{"formula": "reaction Cu(P(CH3)3)(Cp)* → Cu(cyclo[CCHCHCHCH])(P(CH3)3)* + H* on Al-terminated θ-CuAl2(001) precovered with 2.7 CH3CH(CH2)CH3 per nm²", "case": "1.83 nm² cell", "xc": "harmonic transition-state theory on rev-vdW-DF2", "remark": "this method missed its lab check on clean surfaces' barriers; the barrier may be far too high, as the path may not begin at the reactant's lowest pose; the surface itself rearranges; the search may have missed a lower arrangement of the layer; may be too fast, as any rise to the separated fragments isn't counted", "log10 of the reaction probability per collision from the gas (300 °C, if the layer doesn't block it)": 0.0}
{"formula": "S adsorbed on clean TiN(100), coverage 5.6 nm⁻²", "case": "reaction S(g) → S(surface), 0.71 nm² cell", "xc": "rev-vdW-DF2//r2SCAN+rVV10", "remark": "not checked against measurements; a rebuilt layer, which a real surface needn't reach", "mean reaction energy (from zero up to this coverage) [eV]": -3.76}
{"formula": "InAl3P4", "sg": "P-43m", "case": "Ba_In defect, an ordered alloy", "xc": "r²SCAN", "Bader charge of the Ba atom (defect charge +1) [e]": 1.34, "Bader charge of the Ba atom (defect charge 0) [e]": 1.30, "Bader charge of the Ba atom (defect charge -1) [e]": 1.29}
{"formula": "H-decorated V_O near the interface of SiO2 on Si0.75Ge0.25(001) strained to match Si", "case": "1.8 Å into the amorphous SiO2 from interface 1", "xc": "HSE", "remark": "one site in one model; its depth differs with its charge", "net spin moment (charge state -1) [μB]": 0.00, "length of the H atom's shortest bond, to Si (charge state -1) [Å]": 1.462, "intrinsic atomic orbital (IAO) charge of the H atom (charge state -1) [e]": -0.20}
{"formula": "rutile (titania)", "case": "Pd_Ti defect, net spin 1 μB at charge -1 and 2 μB at charge -2", "xc": "HISS", "remark": "depends on the cell's size; from an extrapolated curve; such barriers missed their lab check, and real ones can be far lower", "classical capture barrier from the configuration-coordinate curves (electron capture at charge -1) [eV]": 0.03}
{"formula": "aqueous [Pt(C3H4N2)2(H2O)2]²⁺", "case": "square planar, singlet, ligand bound by 2 ring N, protonated at ring N ×2; ligand, in any protonation state: pyrazole", "xc": "ωB97M-V/SMD//B3LYP-D4 with no outer waters", "intrinsic atomic orbital charge on Pt [e]": 0.88, "mean intrinsic atomic orbital charge per pyrazole ligand [e]": 0.34, "mean intrinsic atomic orbital charge per water ligand [e]": 0.22, "intrinsic atomic orbital charge on the most positive H [e]": 0.456}
{"formula": "corundum (aluminium oxide)", "case": "v_O–Hf_Al pair, charge -1, spin 1, about C1 symmetry, nucleus: Hf with 5 O at 2.09 to 2.40 Å, part of the defect and with the most spin", "xc": "DD-PBE0 on HSE06 geometries", "remark": "hardly checked against measurements for such a metal; the ground state is unsure; the orbital term is left out, and may be large; the isotropic part lacks core polarization", "isotropic ¹⁷⁷Hf hyperfine coupling a [MHz]": 10.7, "axial ¹⁷⁷Hf hyperfine coupling b (A∥ = a + 2b) [MHz]": 1.39}
{"formula": "aminated m-HfO2(001) (3.8 μ-NH2 nm⁻², 3.8 μ-OH nm⁻²)", "case": "surface Hf atom (bonded to 5 O, and to O of the adsorbate; 1.2 Å below the adsorbate-free surface's top heavy atom) beside reacted O3 (split into HO2 (with H from the slab, on Hf) and H2NO (with NH2 from the slab, with no bond to the surface)), coverage 0.95 per nm²", "xc": "HSE06 ΔSCF on r2SCAN+rVV10 geometries", "remark": "its lab check passed, but had no case like this; the surface is metastable, as it has a lower form; its calibration, in a metal, may not carry over; other products may be lower; less sure for a transition metal in a compound", "core-level Hf 4f7/2 binding energy (from the vacuum level of the adsorbate-free surface, calibrated to one measured line) [eV]": 20.65}
{"formula": "Si28B6P4O75 glass (a borophosphosilicate with Si, B and P in the atomic proportions 14:3:2)", "case": "reaction P-O + HCl → P-Cl + H-O of one molecule with one P-O bond, at one 1.56 Å bond picked as typical, with the attacked P bonded to 4 O, and the leaving O to 1 P and 1 Si at an angle of 138° to the bond", "xc": "r2SCAN+rVV10", "remark": "this method missed its lab check on reaction energies; the glass is a bond-switching model", "free energy of reaction (each gas at 1 bar, 25 °C) [eV]": 1.13, "free energy of reaction (each gas at 1 bar, 400 °C) [eV]": 1.70, "free energy of reaction (each gas at 1 bar, 900 °C) [eV]": 2.43}
{"formula": "Si in place of an interfacial Al atom in the RuAl(110)/Ti(0001) coincidence cell", "case": "one solute atom per 1.26 nm², matched at 10:18 surface cells, rotated by 5.3°, Ti strained by -2.2% and -4.2%", "xc": "RPBE", "remark": "not checked against measurements; an idealized interface, with no sites tried inside the Ti; a lower structure may exist; a lower, rearranged form isn't counted", "segregation energy from a substitutional site in bulk RuAl (negative if bound) (most stable site) [eV]": -0.04}
{"formula": "Si2H6 coadsorbed with a pre-existing CH3 adlayer (10.3 per nm²) on Si-terminated C54-TiSi2(111)", "case": "1.36 nm² cell", "xc": "r2SCAN+rVV10//rev-vdW-DF2", "remark": "the same calculation in rev-vdW-DF2 missed its lab check on clean surfaces; the surface itself rearranges; the layer rearranges into a lower form than its reference; an adsorbed state may be short-lived; the layer has a lower arrangement that the search missed; may include a further rebuilding of the surface; it binds differently on the clean surface", "change in adsorption energy from the clean surface (positive if weaker) [eV]": 0.30}
{"formula": "amorphous In-Ga oxide (In:Ga = 1:5)", "case": "Ga atom (bonded to 4 O; 3.79 Å from the defect) at interstitial H (charge -1; as a hydroxyl; nearest metals Ga at 2.3 Å, Ga at 2.6 Å, In at 2.7 Å, Ga at 2.8 Å and Ga at 3.1 Å)", "xc": "r²SCAN", "remark": "not checked against measurements; a learned potential made the glass; metals trap two of the electrons, and in HSE06 such forms are almost never as stable as charge +1; without the cell's charged background, about 0.2 eV higher per unit of positive charge; with the core hole its sign may differ", "initial-state Ga 1s binding-energy shift (relative to its element's mean in the defect-free film) [eV]": -0.05, "initial-state Ga 1s binding-energy shift (relative to the same atom without the defect) [eV]": -0.06}
{"formula": "gas-phase ligand exchange Zr(N(CH3)2)4 + Zn(C2H5)2 → Zr(N(CH3)2)3(C2H5) + Zn(N(CH3)2)(C2H5)", "xc": "collision-limit rate theory on PBE0-D3(BJ)//ωB97X-D3(BJ)", "remark": "not checked against measurements; no saddle was found, and the real rate may be far lower", "log10 of an upper bound on the rate constant in cm³ molecule⁻¹ s⁻¹ (100 °C, high-pressure limit)": -19.0, "log10 of an upper bound on the rate constant in cm³ molecule⁻¹ s⁻¹ (200 °C, high-pressure limit)": -16.8, "log10 of an upper bound on the rate constant in cm³ molecule⁻¹ s⁻¹ (300 °C, high-pressure limit)": -15.3, "log10 of an upper bound on the rate constant in cm³ molecule⁻¹ s⁻¹ (400 °C, high-pressure limit)": -14.3}
{"formula": "α-cristobalite SiO2(101) with 4.9 single silanols per nm²", "case": "band of the torsion of OH bonded to Hf (mixed with the skeletal bend at Hf bonded to Cl and four O; the lower in wavenumber of 2 such; one mode per cell) at the reacting site before the step O-HfCl(OH)2* + H2O → O-Hf(OH)3* + HCl (earlier: HfCl4 binds at O-H and loses Cl as HCl, then H2O replaces the grafted group's Cl with OH, releasing HCl (twice)), 1.6 nm² cell", "xc": "GGA-PBEsol", "remark": "not checked against measurements; less sure, as it couples to atoms that were held; rough, from few k-points", "infrared intensity (per cell, summed over both in-plane directions) [km/mol]": 36}
{"formula": "metathesis reaction GeCl4 + SiF4 → GeCl3F + SiClF3 in the gas phase", "xc": "PW6B95-D3(BJ)//ωB97X-D3(BJ)", "remark": "not checked against measurements", "activation enthalpy at 298 K (from separated reactants, singlet path) [kJ/mol]": 161.4}
{"formula": "gas-phase ligand exchange Ir(Me-amd)(CO)2 + AlH3 → IrH(CO)2 + AlH2(Me-amd)", "case": "Me-amd: N,N'-dimethylacetamidinate", "xc": "PBE0-D3(BJ) on a saddle from the learned potential OrbMol-v2", "remark": "not checked against measurements; DFT didn't confirm this saddle", "transition-state electronic energy relative to the separated reactants (singlet path, step 2 of 2) [kJ/mol]": -222.8}
{"formula": "dissociation of adsorbed CH3OH to adsorbed CH3 and OH on the Ir(111) surface with CH2CHCH2 preadsorbed at a coverage of 2.9 nm⁻²", "case": "1.03 nm² cell", "xc": "rev-vdW-DF2", "remark": "not checked against measurements", "reaction energy (each species adsorbed separately) [eV]": -0.17}
{"formula": "bare, unpassivated (110) GaAs", "case": "C atom (bonded to O, and to Ga of the surface) of intact adsorbed CO, coverage 0.74 per nm²", "xc": "r2SCAN on r2SCAN+rVV10 geometries", "remark": "less sure, as electrons probably drifted into a level that the hole pulls down", "Bader charge of C (with the core hole, counting its charge) [e]": 0.47, "adsorbate's gain of Bader electrons with the core hole (which overstates the charge transfer)": 0.94}
{"formula": "AlN(10-10), with one NH2 on each top Al and one H on each top N", "case": "band of the Al-N stretch of NH2 bonded to Al (mixed with the rock of NH2 bonded to Al; motion of the slab's own bonds; 4 modes per cell) at the reacting site before the step N-H* + Hf(NEtMe)4 → N-Hf(NEtMe)3* + HNEtMe, 0.9 nm² cell", "xc": "rev-vdW-DF2", "harmonic wavenumber (intensity-weighted mean) [cm-1]": 713}
{"formula": "RuTi", "sg": "Pm-3m", "case": "Ge diffusion via vacancies, on Ti's site, paired with a vacancy of Ti", "xc": "PBEsol on r2SCAN geometries", "remark": "the same calculation in r2SCAN missed its lab check; an upper bound", "activation energy of diffusion at a fixed vacancy concentration [eV]": 2.74}
{"formula": "diamond cubic Si", "sg": "Fd-3m", "case": "Ge on Si's site next to Te on Si's site, net spin 0 μB at charge +2 and 1 μB at charge +1", "xc": "DD-r2SCAN", "remark": "such values missed their lab check", "emission width at 0 K (electron capture at charge +2) [eV]": 0.07, "emission width at 0 K (hole capture at charge +1) [eV]": 0.08}
{"formula": "amorphous In-Ga-Zn oxide (In:Ga:Zn = 2:3:1)", "case": "O atom (bonded to 3 Ga; 3.05 Å from the defect) at an O vacancy holding two H (charge +2; as one H on metal and a hydroxyl; the missing O was bonded to 1 In, 2 Ga and 1 Zn; nearest metals Ga at 1.8 Å, Ga at 2.3 Å, In at 2.4 Å, Zn at 2.8 Å and Ga at 3.4 Å)", "xc": "r²SCAN", "remark": "not checked against measurements; a learned potential made the glass; without the cell's charged background, about 0.2 eV higher per unit of positive charge; with the core hole its sign may differ", "initial-state O 1s binding-energy shift (relative to its element's mean in the defect-free film) [eV]": 1.24, "initial-state O 1s binding-energy shift (relative to the same atom without the defect) [eV]": 0.42}
{"formula": "Ca single atom on defective free-standing 1H-WSe2 monolayer with a seven-atom vacancy (1 W + its 6 Se neighbours)", "xc": "rev-vdW-DF2 on r2SCAN+rVV10 geometries", "remark": "not checked against measurements; the empty opening is metastable; leaving the opening costs more", "barrier to pass through the sheet from where it lands [eV]": 0.01}
{"formula": "amorphous phase of In-Ga-Zn-O with 5:1:6 cation stoichiometry", "case": "O atom (bonded to 1 In, 1 Ga and 1 Zn; to 2 In, 1 Ga and 1 Zn without the defect; 3.84 Å from the defect) at interstitial H (charge +1; as a hydroxyl; nearest metals In at 2.6 Å, Zn at 2.7 Å, In at 2.8 Å, In at 2.8 Å and Ga at 2.9 Å)", "xc": "r²SCAN", "remark": "not checked against measurements; a learned potential made the glass; without the cell's charged background, about 0.2 eV higher per unit of positive charge; with the core hole its sign may differ", "initial-state O 1s binding-energy shift (relative to its element's mean in the defect-free film) [eV]": -0.03, "initial-state O 1s binding-energy shift (relative to the same atom without the defect) [eV]": -0.14}
{"formula": "amorphous Ga2O3", "case": "O atom (bonded to 3 Ga; 3.71 Å from the defect) at an O vacancy holding two H (charge +2; as one H on metal and a hydroxyl; the missing O was bonded to 3 Ga; nearest metals Ga at 1.9 Å, Ga at 2.3 Å, Ga at 2.5 Å, Ga at 2.7 Å and Ga at 2.9 Å)", "xc": "r²SCAN", "remark": "not checked against measurements; a learned potential made the glass; without the cell's charged background, about 0.2 eV higher per unit of positive charge; with the core hole its sign may differ", "initial-state O 1s binding-energy shift (relative to its element's mean in the defect-free film) [eV]": 0.00, "initial-state O 1s binding-energy shift (relative to the same atom without the defect) [eV]": 0.37}
{"formula": "amorphous InGaZnO4 generated with a cooling rate of 3 K/ps", "case": "H on metal at an O vacancy holding one H (charge -1; with two electrons trapped on metals)", "xc": "HSE06 on r2SCAN geometries", "remark": "such values missed their lab check, which had only other elements; a learned potential made the glass; some sites may ionize in a larger cell; some sites include a lasting rearrangement of the glass; most sites are probably less stable than at charge +1", "size of the quadrupole coupling C_Q of ²H (mean over 29 sites) [MHz]": 0.063, "size of the quadrupole coupling C_Q of ²H (lowest of 29 sites) [MHz]": 0.031, "size of the quadrupole coupling C_Q of ²H (highest of 29 sites) [MHz]": 0.105, "scatter (1σ) of the size of the quadrupole coupling C_Q of ²H (over 29 sites) [MHz]": 0.017, "size of the quadrupole coupling C_Q of ²H (mean over the 4 sites where it's bonded to 1 Ga) [MHz]": 0.086, "size of the quadrupole coupling C_Q of ²H (mean over the 5 sites where it's bonded to 1 Ga and 1 Zn) [MHz]": 0.077}
{"formula": "β-Si3N4(0001) (NH2: 6.0/nm², NH: 6.0/nm²)", "case": "reaction N-H* + SnMe(NMe2)3 → N-SnMe(NMe2)2* + HNMe2 (first ligand exchange), 1.50 nm² cell", "xc": "HSE06-D3(BJ)//r2SCAN+rVV10 with a ωB97M-V cluster correction", "remark": "not checked against measurements", "adsorption energy before reaction (negative if bound) [eV]": -0.78, "reaction energy (from the separated reactants to the separated products) [eV]": -0.74, "reaction energy (from the separated reactants to the adsorbed products, before desorption) [eV]": -1.18, "desorption energy of the gaseous product [eV]": 0.45}
{"formula": "polar Pca2₁ HfO2 with cation-site fractions of 6.25% La and 3.12% W", "case": "stress-free, one quasi-random Hf29La2WO64 cell, single domain, axis 1 the long one and 3 along the polarization as counted from fluorite", "xc": "LDA", "remark": "not checked against measurements", "elastic constant C44 [GPa]": 91, "elastic constant C55 [GPa]": 90, "elastic constant C66 [GPa]": 129}
{"formula": "hafnium monocarbide", "sg": "Fm-3m", "case": "Zr_Hf defect", "xc": "optB86b-vdW on r2SCAN geometries", "remark": "not checked against measurements", "solution energy (against bulk Zr and bulk Hf) [eV]": 0.14}
{"formula": "amorphous In-Zn-O with In:Zn = 1:5", "case": "O atom (bonded to 4 Zn; 3.39 Å from the defect) at an O vacancy holding one H (charge +1; as H on metal; the missing O was bonded to 4 Zn; nearest metals Zn at 1.9 Å, Zn at 1.9 Å, Zn at 2.1 Å, Zn at 2.6 Å and Zn at 3.2 Å)", "xc": "LAK on r2SCAN geometries", "remark": "such values missed their lab check; a learned potential made the glass", "quadrupole coupling C_Q of ¹⁷O [MHz]": -2.31}
{"formula": "reaction Al(N(CH3)3)* → Al* + N(CH3)3* on Rh(111) precovered with 9.9 AlCl per nm²", "case": "1.01 nm² cell", "xc": "rev-vdW-DF2", "remark": "this method missed its lab check on clean surfaces' barriers; the surface itself rearranges; the layer rearranges into a higher form than its reference, and a lower one may exist; an adsorbed state may be short-lived; the saddle has no imaginary mode on a rigid slab", "activation barrier from the adsorbed reactant [eV]": 0.56}
{"formula": "S adsorbed on clean ZrN(100), coverage 9.5 nm⁻²", "case": "removal of one surface atom as Zr(g), 0.84 nm² cell", "xc": "r2SCAN+rVV10", "remark": "not checked against measurements; a rebuilt layer, which a real surface needn't reach; an upper bound; the slab may be too thin", "removal energy (at the easiest site found, with any ligands taken from the surface) [eV]": 11.66}